| crystal | case | method | remark | result |
|---|---|---|---|---|
| a-In-Ga-O (cation ratio In:Ga = 1:2) | Ga atom (with a share of the trapped electrons; neighbours O at 1.84, 1.89 and 1.94 Å; nearest metal In at 2.74 Å; 1.8 Å from the defect) at an O vacancy (charge 0; the missing O was bonded to 2 In and 1 Ga; nearest metals In at 1.8 Å, Ga at 1.8 Å, In at 2.5 Å, Ga at 3.6 Å and Ga at 3.6 Å) | LAK on r²SCAN geometries | such values missed their lab check; a learned potential made the glass | gallium-71 quadrupolar coupling C_Q -16.4 MHz; quadrupolar asymmetry parameter η_Q 0.73 |
| the reaction NH2* → NH* + H* on Al/Cu-terminated η2-CuAl(001) (axes b < c < a) | - | rev-vdW-DF2 | this method missed its lab check | E_a from the adsorbed reactant 1.53 eV |